[DLPNO-CCSD(T)/CBS//B3LYP-D4 plus ωB97M-V/SMD solvation] cleavage of the Si–H bond in SiH(SiH3)2-H (Si cluster model) by aqueous NH2O⁻, plus 3 explicit H2O, etchant conc. 1 M, proceeding associatively (remark: this method missed its lab check): G_rel of the reactant complex (RC) at 25 °C, with the infinitely separated reactants set to zero = 26.8 kJ/mol, Gibbs free energy of the first transition state (Si-O bond formation) relative to the separated reactants at 25 °C = 28.6 kJ/mol, free energy ΔG of the reaction intermediate referenced to infinitely separated reactants (adduct, 25 °C) = 13.2 kJ/mol, Gibbs free energy of TS2 (Si–H bond cleavage with H transfer) relative to the separated reactants at 25 °C = 82.5 kJ/mol, G_rel of the product complex (25 °C, reference: infinitely separated reactants) = -42.1 kJ/mol